DFT results

At the r²SCAN level, MnCo3Ge2 (P-3m1) shows an equilibrium crystal shape (ECS) elongation of 1, a degree of flatness of the equilibrium particle shape of 1.26, a ⟨γ⟩_Wulff of 1.526 J/m^2, an E_f of a 5 nm nanoparticle of -0.017 eV/atom and a sphericity Ψ of the equilibrium particle shape of 0.91. According to r²SCAN, AlCuLi2 (No. 216) has a bulk modulus B of 58 GPa. At the RPBE level, the (011) surface plane of MnP-type platinum monogermanide (No. 62) shows an adsorption energy of atomic hydrogen at the GGA-RPBE level of -0.03 eV, an adsorption energy of atomic oxygen at the GGA-RPBE level of 1.22 eV and a RPBE adsorption energy of H relative to that of O of -1.25 eV. According to r2SCAN+rVV10, Hf3Sc5N8 (No. 166) has a ΔH_f of -2.23 eV/atom. At the r2SCAN+rVV10 level, GdSeI (No. 59) shows a modulus of rigidity of 14 GPa and an elastic modulus of 34 GPa. At the r2SCAN+rVV10 level, HoFeI (R-3m) (remark: 4f moments left out; the magnetic order is undecided) shows a maximum magnetic moment on an individual atom of 1.77 μB, a saturation magnetisation μ_0M_s of 0.17 T, an abs((N_↑ − N_↓)/(N_↑ + N_↓)) at E_F of 65 % and an energetic preference for ferromagnetism over the lowest-lying alternative ordering of 0.0 meV per magnetic atom. At the r²SCAN level, the (0001) surface plane of MAX-phase AlHf2C shows an E_surf of 2.07 J/m^2. According to r²SCAN, Hg5PdCa (No. 123) has a modulus of rigidity of 15 GPa and an elastic modulus of 41 GPa. According to r2SCAN+rVV10, La5PdSe4 (I4/mmm) has a ΔH_f of -1.95 eV/atom. According to r²SCAN, a neutral S vacancy in rubidium tetrathioarsenate (No. 62) has a vacancy-induced change in total magnetic moment of 0.00 μB. According to r²SCAN, InSb3Se6 (P21/m) has a clamped-ion permittivity ε_∞ computed with the r2SCAN functional of 13.47. At the HSE06 level, GaInMgO4 (No. 160) shows a computed E_g (direct) of 3.93 eV, a mass density of 5.59 g/cm3 and an E_hull (compound itself excluded from the hull) of 26 meV per atom. At the HSE06 level, zinc antimonate (No. 136) shows a HSE06 conduction-band complexity factor of 1, a HSE06 electron effective mass along the lightest direction of 0.23 m_e, an effective mass m* of electrons along the axis of largest mass from the HSE06 hybrid functional of 0.28 m_e, a min[E_CB2(k) − E_CB1(k)] for k near the CBM (HSE06) of 2.47 eV, an assured HSE06 conduction-band complexity factor of 1 and an assured m*_DOS,e (HSE06) of 0.26 m_e. At the r²SCAN level, Co2Si3 (No. 164) shows a computed E_g of 0.00 eV. According to r2SCAN+rVV10, NbScN2 (No. 123) has a ΔH_f of -1.78 eV/atom. According to r2SCAN, against HSE06's band edges, a Na-on-Zn substitution in ordered Mg0.25Zn0.75S (No. 215) has a defect acceptor level above the valence band edge of 0.64 eV and a depth of the deepest CTL from the closest band edge of 0.64 eV.